Calculated properties

crystal & space group & case & theory & remark & result \\
\hline
VCl2 & C2/m & (001) biaxial strain, ε = -2% & DFT-LDA & doubtful & reciprocal of the direction-averaged inverse hole effective mass 8.253 m0 \\
Al2BP3 & P3m1 & in the unit cell of Ga2BP3 & r2SCAN meta-GGA & - & reciprocal of the direction-averaged inverse hole effective mass 0.350 m0 \\
GaS & P63mc & - & r2SCAN+rVV10 & - & reciprocal of the direction-averaged inverse hole effective mass 0.426 m0 \\
AlSiGeNbO8 & I-4m2 & - & DFT-LDA & - & reciprocal of the direction-averaged inverse hole effective mass 2.265 m0; GH 73.39 GPa; isotropic Young's modulus in the Voigt–Reuss–Hill (VRH) scheme 199.7 GPa; stiffness matrix element C11 361.3 GPa; stiffness matrix element C12 149.6 GPa \\
BaPbSn2O6 & P4/mmm & - & DFT (PBE) & doubtful & reciprocal of the direction-averaged inverse hole effective mass 1.415 m0 \\
GaAlP2 & R3m & - & PBE+D3(BJ) & - & reciprocal of the direction-averaged inverse hole effective mass 0.266 m0 \\
Mo2Se3Te & Imm2 & (010) biaxial strain, ε = +1.5% & r2SCAN+rVV10 & - & reciprocal of the direction-averaged inverse hole effective mass 0.946 m0 \\
MgPb4S3Se2 & Cm & applied [001]–[010] shear of +4.5% & DFT (PBE) & - & reciprocal of the direction-averaged inverse hole effective mass 0.229 m0; strain-induced change in total energy 5.648 meV/atom; stress in shear 1.414 GPa \\